[r2SCAN] Mg₃Cd₃Bi₄ (space group P3m1, trigonal): ρ = 7.28 g/cm³, energy relative to the most stable decomposition products = 26 meV per atom, atomisation energy per atom = 1.88 eV per atom, N(E_F) = 0.16 per eV per atom
[PBEsol against the same mixture] Ba₃MoO₆ (space group P2₁/c, monoclinic), compare: mixture: formation energy with respect to competing phases (PBEsol) = 17 meV per atom
[r2SCAN+U] KNiFeF₆ (space group R-3m, rhombohedral): volume per atom = 13.7 Å³/atom
[r2SCAN+rVV10] Tl₂PtI₆ (space group P4/mnc, tetragonal): magnetic moment = 0.00 μB per atom
[r2SCAN+rVV10] Cs₃Y₇Se₁₂ (space group Pnnm, orthorhombic) (remark: the crystal is unstable): energy to release solid Se = 2.74 eV per Se atom
[r2SCAN] CsMn2Zn2As3 (space group P4mm): ρ = 5.28 g/cm³, energy relative to the most stable decomposition products = -2 meV per atom, atomisation energy per atom = 2.84 eV per atom
[PBEsol] TlAuSe (space group Pmma, orthorhombic): ΔE_f = -0.11 eV per atom
[HSE06] TlNbTeO6 (space group Ima2): ΔE_f = -1.67 eV per atom
[r2SCAN+rVV10] KMn₄Sb₃ (space group P4/mmm, tetragonal): maximum local moment m_max = 4.15 μB, μ_0M_s = 0.00 T, energy of the lowest non-ferromagnetic order relative to the ferromagnetic state = -290 meV per magnetic atom
[r2SCAN] RbSbF₆ (space group P4₂/mcm, tetragonal): ΔE_f = -2.77 eV per atom
[rev-vdW-DF2] PCl5 (space group P-43m): magnetic moment = 0.00 μB per atom
[r2SCAN+U] MnUF₆ (space group Fm-3m, cubic): calculated energy gap = 1.30 eV